Computed values

r²SCAN predicts that cubic Cs4CdGa12Sb6P4 (No. 217) has a volume of 25.6 Å³ per atom. phonons alone in r2SCAN, at 300 K predicts that Zr5Al2AsN (C2/c) (spin-orbit: if heavy) has a phonon-limited resistivity at 300 K of 114.34 μΩ cm and a mean free path of electrons at 300 K of 2.6 nm. r2SCAN with the gap of HSE06, with independent particles gives tetragonal Mg2CdN2 (No. 139) a film's extinction coefficient k at 193 nm of 1.67 and a film's refractive index n at 193 nm of 1.67. GGA-PBEsol gives a (11-23)-oriented surface of rhombohedral lithium metavanadate (LiVO3) (No. 161) (remark: may be polar) a surface energy of 0.70 J/m². r²SCAN gives orthorhombic YTa2NbO6 (No. 63) (temperature: 300) a lattice thermal conductivity along c at 300 K by the Boltzmann equation in r2SCAN of 9.36 W/(m K). r²SCAN predicts that Co5Si2B (I4/mcm) has a density of 7.58 g/cm³, an energy above competing phases of 28 meV/atom, a cohesive energy of 5.16 eV/atom and a states at Fermi level of 0.45 per eV per atom. HSE predicts that orthorhombic La3InPo6 (No. 36) has a calculated least direct gap of 1.30 eV. r2SCAN+U, with HSE06's ε∞ gives LiCr(TeO3)2 (P3) a largest longitudinal piezoelectric voltage coefficient of 337.8 mV m/N, a largest coupling of a longitudinal thickness vibration of 29.5 %, a largest coupling of a shear thickness vibration of 50.2 % and a largest harvesting figure e31,f²/ε of 12.7 GPa. r²SCAN gives monoclinic AcGaN2 (No. 14) a formation energy of -0.98 eV per atom. r²SCAN predicts that hexagonal Sc2MgB6 (No. 191) has a bulk modulus of 182 GPa. r²SCAN predicts that cubic Mg3NbNi8Ga3Ge (No. 221) has a calculated band gap of 0.00 eV. r2SCAN+U predicts that monoclinic Ag2Ni3Mn3FePt(AsO4)2(PO4)4 (No. 5) (temperature: 300) has a share of the heat-carrying phonons' scattering that is by four-phonon collisions at 300 K by the Boltzmann equation in r2SCAN+U of 16.7 % and a free path beyond which half of the heat is carried at 300 K by the Boltzmann equation in r2SCAN+U of 6.8 nm. r2SCAN+U gives monoclinic Be15FeO16 (No. 8) a density of 3.22 g/cm³ and an energy above competing phases of 65 meV/atom. Meep, on r2SCAN predicts that rhombohedral Os3H (No. 167) has a wire-grid extinction ratio at 365 nm of 42.9 dB and a wire-grid transmittance at 365 nm of 65 %. r2SCAN+U gives NaNiCr(PO4)2 (Cm) a bulk modulus of 99 GPa. Boltzmann equation in PET-MAD, on a structure that the potential relaxed and DFT didn't predicts that trigonal SrGe8 (No. 164) (temperature: 300) (remark: without scattering by electrons; metallic, and in good metals electrons carry most of the heat; the lattice part leaves out scattering by electrons, so may be too high) has a mean lattice thermal conductivity at 300 K by the Boltzmann equation in a learned potential of 10.63 W/(m K), a lattice thermal conductivity in its best direction at 300 K by the Boltzmann equation in a learned potential of 12.25 W/(m K), a lattice thermal conductivity in its worst direction at 300 K by the Boltzmann equation in a learned potential of 7.38 W/(m K), a ratio of the best direction's lattice thermal conductivity to the worst's at 300 K by the Boltzmann equation in a learned potential of 1.66, a mean lattice thermal conductivity with one isotope of each element at 300 K by the Boltzmann equation in a learned potential of 11.19 W/(m K) and a lattice thermal conductivity along a at 300 K by the Boltzmann equation in a learned potential of 12.25 W/(m K). HSE predicts that YScTe3Se (P-1) has a calculated band gap of 0.78 eV. r²SCAN predicts that orthorhombic Th2VN3 (No. 71) has a bulk modulus of 199 GPa. r2SCAN+U gives Zn2FeF6 (C2/m) (temperature: 300) a share of the heat-carrying phonons' scattering that is by four-phonon collisions at 300 K by the Boltzmann equation in r2SCAN+U of 12.5 % and a free path beyond which half of the heat is carried at 300 K by the Boltzmann equation in r2SCAN+U of 13.8 nm. r²SCAN gives ZnSi3P2 (I-4m2) a volume of 19.4 Å³ per atom. HSE gives 15R-ZnS (R3m) a calculated band gap of 3.46 eV. Experimentally, ZnS (phase not stated) has a band gap of 3.54 eV (298 K). r2SCAN+rVV10 gives monoclinic Pb7Sb2F20 (No. 11) a formation energy of -2.56 eV per atom. DD-r2SCANH with spin-orbit coupling gives InGaF6 (R-3) a calculated band gap of 10.56 eV. r²SCAN gives monoclinic cadmium orthovanadate (Cd3V2O8) (No. 14) a formation energy of -2.01 eV per atom. r2SCAN+rVV10 predicts that Ca2CdSb2 (Cmc21) has a density of 4.95 g/cm³, an energy above competing phases of -36 meV/atom and a cohesive energy of 3.23 eV/atom. r2SCAN+U gives monoclinic Ni5O8 (No. 12) a net magnetic moment of 0.00 μB per atom. phonons alone in r2SCAN, at 300 K predicts that trigonal NaCa2C6S2 (No. 156) has a mean free path of electrons at 300 K in r2SCAN, with any correction for spin-orbit coupling of 29.9 nm and a phonon-limited resistivity at 300 K in r2SCAN, with any correction for spin-orbit coupling of 10.18 μΩ cm. r2SCAN+rVV10 gives hexagonal CrN2H2 (No. 194) a density of 3.83 g/cm³, an energy above competing phases of 139 meV/atom and a cohesive energy of 4.03 eV/atom. r2SCAN+D4, an upper bound predicts that monoclinic Bi2Ge3Se6 (No. 8) has a depth of the polar well of 14.1 meV per atom and a barrier to reversing the polarisation of 14.1 meV per atom. r²SCAN predicts that alpha-rhodium sesquioxide has a formation energy of -0.90 eV per atom. Measurements on Rh2O3 (phase not stated) find a formation enthalpy of -91.5 kcal/mol (298 K). GGA-PBEsol gives orthorhombic Be2GeO4 (No. 62) (temperature: 300) a lattice thermal conductivity in its best direction at 300 K by the Boltzmann equation in PBEsol of 49.44 W/(m K), a mean lattice thermal conductivity with one isotope of each element at 300 K by the Boltzmann equation in PBEsol of 43.21 W/(m K), a share of the heat-carrying phonons' scattering that is by four-phonon collisions at 300 K by the Boltzmann equation in PBEsol of 2.1 %, a free path beyond which half of the heat is carried at 300 K by the Boltzmann equation in PBEsol of 128.7 nm, a lattice thermal conductivity along a at 300 K by the Boltzmann equation in PBEsol of 49.44 W/(m K) and a lattice thermal conductivity along b at 300 K by the Boltzmann equation in PBEsol of 37.85 W/(m K). r2SCAN+rVV10 gives NaMgN (R3m) a volume of 15.1 Å³ per atom.